Computed values

Crystal, System, Functional, Remark, Result
elementary step Al(CH₃CH(CH₂)CH₃)3(a) + CuCl(a) → Al(CH₃CH(CH₂)CH₃)3Cl(a) + Cu(a) on Al/Cu-terminated η2-CuAl (001) (axes b < c < a), -, harmonic transition-state theory on rev-vdW-DF2, "this method missed its lab check on barriers; only an estimate, as no saddle converged", "log10 k_b (s⁻¹ per site, unit coverages) at 300 °C 0.8"
single Cu adatom at an A step (with a square microfacet) of Ti(0001), -, r2SCAN+rVV10, this method missed its lab check on metal adatoms, "atomic adsorption energy at the ascending step edge, relative to the free atom (negative if bound) -4.350 eV"
reaction Rh(Me-amd)(CO)2* → Rh(Me-amd)(CO)* + CO* on Rh(111) precovered with 6.4 CH3 per nm², "1.57 nm² cell, Me-amd: N,N'-dimethylacetamidinate", r2SCAN+rVV10//rev-vdW-DF2, the same calculation in rev-vdW-DF2 missed its lab check on clean surfaces' barriers; the saddle has no imaginary mode on a rigid slab; the slab's lower magnetic state isn't used, "activation barrier relative to the adsorbed reactant 0.18 eV; change in apparent activation energy relative to the clean surface, both measured from the gas phase 1.16 eV"
"aqueous F⁻-assisted H₂O₂ oxidation of the Si-H bond of SiH₂(GeH₃)-H, a cluster model for SiGe", "+3 explicit H2O, [preassociated etchant] = 1 M, stepwise oxidation", LC-ωPBE-D3(BJ)/SMD//B3LYP-D4, this method missed its lab check, Gibbs free energy barrier at 25 °C (largest rise from the reactants or any preceding minimum) 152.5 kJ/mol; log10 of the reaction rate per bond in 1/s from the Eyring equation at 25 °C with the preassociated etchant complex at 1 M -13.9
amorphous SiOCN with 11% H (modelled as Si40O40N18C10H14), "reaction Si-O + CH3OH → Si-OCH3 + H-O of one molecule with one Si-O bond, at one 1.64 Å bond picked as typical, with the attacked Si bonded to 2 O and 2 C, and the leaving O to 2 Si at an angle of 120° to the bond, in the product", r2SCAN+rVV10, the glass is a bond-switching model; other bonds change too; the attacked bond doesn't fully break, d(Si–O) between the attacked and leaving atoms 1.84 angstrom; distance of the molecule's oxygen atom from the attacked silicon atom 1.80 angstrom; separation of the migrating hydrogen from the molecule-derived oxygen 3.11 angstrom; separation between the departing oxygen and the hydrogen being transferred 0.98 angstrom
"InAs (111)B (clean, 2x2 reconstruction)", "reaction Sb(CH3)3(g) → Sb(CH3)2* + CH3* (dissociative adsorption) at two atoms of one trimer (bare As and bare As), 1.92 nm² slab cell", transition-state theory on rev-vdW-DF2//r2SCAN+rVV10, r2SCAN+rVV10 missed its lab check on barriers, "lg(r/s⁻¹) per free surface site, gas → TS, 1 Torr, 400 °C -11.5; lg(r/s⁻¹) per free surface site, gas → TS, 1 Torr, 550 °C -8.6; lg(r/s⁻¹) per free surface site, gas → TS, 1 Torr, 700 °C -6.6; log10 k_ads→TS (k in s⁻¹) at 400 °C -3.4; log10 k_ads→TS (k in s⁻¹) at 550 °C 0.0; log10 k_ads→TS (k in s⁻¹) at 700 °C 2.3"
polar o-ZrO₂ co-doped on the cation sublattice with La (6.25%) and Ta (6.25%), "(001)-oriented film at 0% epitaxial strain, biaxial, one Zr₂₈La₂Ta₂O₆₄ special quasirandom structure, uniform switching through the t-phase", DFT (PBEsol), not checked against measurements, "polarization reversal barrier 30.7 meV per formula unit; reaction energy of polarization switching, E_final − E_initial, without dopant rearrangement -6.4 meV per formula unit; P_s along c (ΔP/2) 51.4 μC cm⁻²"
amorphous In-Ga mixed oxide with a molar In-to-Ga ratio of 1:2, "Ga atom (bonded to 4 O; to 5 O without the defect; 2.08 Å from the defect) at an O vacancy (charge +2; the missing O was bonded to 1 In and 2 Ga; nearest metals Ga at 2.1 Å, In at 2.1 Å, Ga at 2.2 Å, Ga at 2.6 Å and Ga at 3.4 Å)", HSE06 on r2SCAN geometries, such values missed their lab check; a learned potential made the glass, quadrupole interaction constant C_Q of the ⁷¹Ga nucleus 23.2 MHz
amorphous In-Zn mixed oxide with a molar In-to-Zn ratio of 1:1, "Zn atom (bonded to 4 O; 2.96 Å from the defect) at interstitial H (charge +1; as a hydroxyl; nearest metals Zn at 2.3 Å, Zn at 2.3 Å, Zn at 2.6 Å, Zn at 2.9 Å and In at 3.0 Å)", LAK on r2SCAN geometries, such values missed their lab check; a learned potential made the glass, ⁶⁷Zn quadrupolar coupling constant C_Q 22.4 MHz
SiO₂/Si(111) interface, Si atom (bonded to 3 O at 1.61 to 1.63 Å and 1 Si at 2.48 Å; 1.2 Å from the defect's centre; 2.1 Å into the amorphous SiO2 from the interface) at an O vacancy (charge 0; 1.0 Å into the amorphous SiO2 from the interface) in a stack, r2SCAN ΔSCF on HSE06 geometries, atoms' shifts narrowly missed their lab check; one small model of the interface; the frozen core made Si's shifts 12% too large in test molecules, "E_B(Si 2p, with defect) − E_B(Si 2p, same atom without defect) -0.76 eV"
"zinc-blende ZnS(110), with one H2S for each top Zn, a third of them split into SH and H", "band of the rock of CH3 bonded to Si (the highest in wavenumber of 3 such; 3 modes per cell) at the reacting site after the step S-H* + SiMe3(NMe2) → S-SiMe3* + HNMe2, 1.2 nm² cell", rev-vdW-DF2, the product may have lower forms, harmonic band position averaged over modes with intensities as weights 842 1/cm
monoclinic hafnium oxide, "Si–W defect pair (Si_Hf–W_Hf), overall spin moment 1 μB when the defect charge is -1, 2 μB when it is -2, metastable arrangement when it is -1", DD-r2SCAN + one-dimensional multiphonon theory with HSE06 coupling, "may be a broken-symmetry spin state; a lower electronic state was found; other routes probably dominate; such values missed their lab check badly, and real capture can be far faster", "direct multiphonon electron capture cross-section at 300 K, charge state -1 1.4e-18 cm²"
hydroxylated α-Al₂O₃(0001) surface with 15.3 bridging OH groups per nm², "band of the O-H stretch of hydrogen-bonded OH bonded to two Al (the lower in wavenumber of 2 such; one mode per cell) at the reacting site before the step O-SiMe3* + AlMe3 → O-AlMe2* + SiMe4 (earlier: SiMe3(NMe2) binds at O-H and loses NMe2 as HNMe2), lateral cell size 1.4 nm²", DFT (PBEsol), not checked against measurements, IR band intensity per simulation cell (electric field along the surface normal) 0.0 km/mol
gallium nitride, "B–Li defect pair (B_Ga–Li_Ga), N↑ − N↓ equivalent to 0 μB at q = 0 and 1 μB at q = -1", hybrid DFT (HSE06), "the same atoms are lower as another defect; a lower electronic state was found; the carrier changes its orbital on the way; one vibration describes it poorly; such barriers missed their lab check, and real ones can be far lower", "E_b,p (classical, CC diagram, q = -1 before capture) 0.37 eV"
reaction CH₃C(CH₂)CH₃* → CH₃C(CH)CH₃* + H* on Al-terminated D023-ZrAl₃(110), -, optB88-vdW//rev-vdW-DF2, not checked against measurements, reaction energy with each species adsorbed separately 0.10 eV
Sc in place of one Pt atom 4.6 Å below the Pt(111) surface, -, RPBE on rescaled rev-vdW-DF2 geometries, the same calculation in rev-vdW-DF2 missed its lab check on pure metals, Sc_Pt defect formation energy with chemical potentials from solid Sc and solid Pt -4.10 eV
H-covered Ge(111) with one adatom bound to each topmost Ge, "etch step (*Ge)SiH3 → *GeH + SiH2(g) (SiH2 leaving), periodic slab with a lateral area of 1.25 nm²", r2SCAN+rVV10, this method missed its lab check on barriers; a lower path may exist; no saddle was found, ΔE‡ 3.15 eV
a-In–Ga–Zn–O with cation ratio In:Ga:Zn = 1:2:1, "Zn atom (bonded to 5 O; to 4 O without the defect; 3.34 Å from the defect) at interstitial H (charge -1; as H on metal; nearest metals Ga at 1.6 Å, Zn at 2.6 Å, Ga at 2.8 Å, Zn at 2.9 Å and In at 3.0 Å)", HSE06 on r2SCAN geometries, such values missed their lab check; a learned potential made the glass; usually not the lowest form at this charge; includes a lasting rearrangement of the glass, ⁶⁷Zn quadrupolar coupling constant C_Q 19.8 MHz
B-tantalum pentoxide, Pd substituting for Ta (Pd_Ta), DFT (r2SCAN), this charge state isn't settled, "Pd–O nearest-neighbour bond length for charge -2 1.96 angstrom; distance of the Pd atom from the lattice site, charge -2 0.16 angstrom; Pd–O nearest-neighbour bond length for charge -3 2.08 angstrom; distance of the Pd atom from the lattice site, charge -3 0.11 angstrom; Pd–O nearest-neighbour bond length for charge -5 2.04 angstrom; distance of the Pd atom from the lattice site, charge -5 1.06 angstrom"
"lone lithium (Li) atom on free-standing pristine monolayer 1H-WSe₂, lattice stretched 6% in both in-plane directions", -, rev-vdW-DF2 on r2SCAN+rVV10 geometries, not checked against measurements, through-plane migration barrier across the sheet from the landing site 2.39 eV
Cr segregated to the (213̄1) twin boundary of hcp Ru, area per solute atom of 0.93 nm², RPBE, only its sign in r2SCAN was checked against measurements, "free-surface minus interface segregation energy per solute atom (Rice-Wang, negative = embrittling), with the most stable site on either fracture surface 0.06 eV"
"dissociative (e,2e) reaction of gas-phase CrOCl₄ leading to neutral CrCl₄ and the O⁺ ion", -, CCSD(T)//ωB97X-D3(BJ), not checked against measurements; some of this molecule's thresholds have a large triples correction, thermodynamic threshold energy at 0 K 15.84 eV
amorphous Ga-Zn oxide (Ga:Zn = 1:1), "Zn atom (bonded to 4 O; 3.85 Å from the defect) at an O vacancy holding two H (charge +2; as one H on metal and a hydroxyl; the missing O was bonded to 2 Ga and 1 Zn; nearest metals Ga at 1.8 Å, Zn at 2.2 Å, Ga at 2.9 Å, Zn at 3.1 Å and Ga at 3.2 Å)", LAK on r2SCAN geometries, such values missed their lab check; a learned potential made the glass, ⁶⁷Zn quadrupolar coupling constant C_Q -27.5 MHz
bare m-ZrO₂(1̄11) surface, "surface Zr atom (bonded to 6 O, and to Cl of the adsorbate; 1.4 Å below the adsorbate-free surface's top heavy atom) beside intact adsorbed Cl2, 0.75 nm⁻² coverage", r2SCAN ΔSCF on r2SCAN+rVV10 geometries, "its lab check passed, but had no case like this; at best metastable, as a reacted form is lower; less sure for a transition metal in a compound", binding energy offset of the zirconium 3d5/2 photoemission peak from the substrate's own peak 0.01 eV; initial-state contribution to the Zr 3d5/2 core-level shift relative to the substrate peak -0.04 eV; Zr 3d5/2 core-level shift from the substrate line (final-state part only) 0.05 eV
"ZnO(0001) (wurtzite, hydroxylated, 5.6 bridging OH/nm²)", "surface O atom (bonded to Zn, and to Ta of the adsorbate; accepting an H bond from O; 0.6 Å above the adsorbate-free surface's top heavy atom) beside reacted TaCl5 (split into Cl4Ta (on O and Zn) and Cl (on Zn)), 0.92 nm⁻² coverage", r2SCAN ΔSCF on r2SCAN+rVV10 geometries, "its lab check passed, but had no case like this; the slab has an unscreened polarization field; other products may be lower", O 1s core-level shift from the substrate line (final-state part only) 0.12 eV
a-In–Ga–Zn–O with cation ratio In:Ga:Zn = 3:1:2, "O atom (bonded to 2 In and 2 Zn; 2.96 Å from the defect) at an O vacancy (charge 0; the missing O was bonded to 2 In, 1 Ga and 1 Zn; nearest metals In at 1.7 Å, Ga at 1.8 Å, In at 2.7 Å, Zn at 2.7 Å and Ga at 3.6 Å)", DFT (r2SCAN), not checked against measurements; a learned potential made the glass; with the core hole its sign may differ, initial-state chemical shift of the O 1s binding energy from its mean in the defect-free film -0.40 eV; initial-state oxygen 1s core-electron binding energy minus that of the same atom without the defect -0.14 eV
a-In–Ga–Zn–O with cation ratio In:Ga:Zn = 5:1:6, "O atom (bonded to 1 In, 1 Ga and 2 Zn; 3.38 Å from the defect) at an O vacancy holding one H (charge -1; as H on metal; the missing O was bonded to 4 Zn; nearest metals Zn at 1.8 Å, Zn at 1.9 Å, Zn at 2.1 Å, Zn at 2.1 Å and Ga at 3.5 Å)", DFT (r2SCAN), "not checked against measurements; a learned potential made the glass; it may ionize in a larger cell; metals trap two of the electrons, and in HSE06 such forms are almost never as stable as charge +1; without the cell's charged background, about 0.2 eV higher per unit of positive charge; with the core hole its sign may differ", initial-state chemical shift of the O 1s binding energy from its mean in the defect-free film -0.19 eV; initial-state oxygen 1s core-electron binding energy minus that of the same atom without the defect -0.06 eV
Lu-doped polar orthorhombic Hf₀.₅Zr₀.₅O₂ (Pca2₁) with Lu on 6.25% of cation sites and charge-compensating vacancies on 1.56% of O sites, "(001) film, -2% biaxial strain, Hf₁₅Zr₁₅Lu₂O₆₃ SQS cell, homogeneous polarization switching with polar and spacer layers interchanged", DFT (PBEsol), not checked against measurements, "polarization reversal barrier 50.5 meV per formula unit; reaction energy of polarization switching, E_final − E_initial, without dopant rearrangement 20.2 meV per formula unit; P_s along c (ΔP/2) 55.2 μC cm⁻²"
Be atom dissolved interstitially in amorphous Ti₃₅Al₁₅N₅₀, "relaxed from the largest voids, site-averaged", PBEsol on r2SCAN geometries, the same calculation in r2SCAN missed its lab check; a learned potential made the glass; the glass settled further at some sites; other atoms move most in some hops; single hops understate the barrier to diffusion, "single-hop diffusion barrier, easiest hop 0.78 eV; solution energy at the saddle point of the lowest-barrier hop, relative to bulk Be 0.54 eV"
reaction Mo((CH3)3CN)2Cl2(g) + 3/2 CH3OH(g) → Mo(s) + 2 CH3C(CH3)NH(g) + 3/2 CO(g) + 2 CH4(g) + 2 HCl(g), -, CCSD(T) with measured sublimation enthalpies, -, heat of reaction at 298 K (ΔH) 1.60 eV
a single Mo adatom at a B step (with a triangular microfacet) of Os(0001), -, DFT (PBEsol), -, ΔE(terrace → step foot) -0.776 eV
amorphous InGaZnO₄ with a low mass density of 5.53 g cm⁻³, "In atom (bonded to 6 O; 2.71 Å from the defect) at interstitial H (charge +1; as a hydroxyl; nearest metals In at 2.7 Å, In at 2.8 Å, In at 3.0 Å, Ga at 3.2 Å and Ga at 3.3 Å)", DFT (r2SCAN), "such values missed their lab check, which had only other elements; a learned potential made the glass; includes a lasting rearrangement of the glass; the sign means little, as η is near 1", quadrupole coupling constant C_Q of ¹¹⁵In -201 MHz; electric field gradient asymmetry parameter 0.97